First-principles data

C₂Nb₃Sn₂Ti (space group P3m1) | DFT-PBEsol | near-Fermi-level density of states (DOS, window half-width ≈ 0.2 eV) 0.530 states/eV per atom | Hill-averaged shear modulus GH 82.95 GPa | Young's modulus (Voigt–Reuss–Hill average) 212.7 GPa | stiffness matrix element C11 249.5 GPa | stiffness matrix element C12 77.78 GPa | stiffness matrix element C13 142.1 GPa
Mn2P (space group P63/mmc) | DFT (LDA) | near-Fermi-level density of states (DOS, window half-width ≈ 0.2 eV) 0.752 states/eV per atom
GeHf₃Ni₂Si₃ (space group Cm) | r²SCAN-L | near-Fermi-level density of states (DOS, window half-width ≈ 0.2 eV) 0.340 states/eV per atom
ordered LaSi₀.₂₅Ge₀.₇₅ (space group Cm) | DFT (LDA) | near-Fermi-level density of states (DOS, window half-width ≈ 0.2 eV) 0.900 states/eV per atom
Cu3In2Sb (space group P4/mmm) | LAK | near-Fermi-level density of states (DOS, window half-width ≈ 0.2 eV) 0.340 states/eV per atom
CoNiMn2 (space group P-6m2), on the lattice of CoNiPt2 | DFT-HSE06 | near-Fermi-level density of states (DOS, window half-width ≈ 0.2 eV) 0.396 states/eV per atom | spin polarization near EF -33.59 % | largest atomic spin magnetic moment 4.150 Bohr magnetons
Hf2CSe (space group P63/mmc), +0.8% biaxial strain in the (0001) plane | DFT (LDA) | near-Fermi-level density of states (DOS, window half-width ≈ 0.2 eV) 0.177 states/eV per atom
VRh3 (space group Pm-3m) | DFT (LDA) | near-Fermi-level density of states (DOS, window half-width ≈ 0.2 eV) 0.587 states/eV per atom | average vF 4.961 10⁵ m/s | Hill-averaged shear modulus GH 183.3 GPa | Young's modulus (Voigt–Reuss–Hill average) 457.8 GPa | stiffness matrix element C11 480.7 GPa | stiffness matrix element C12 214.7 GPa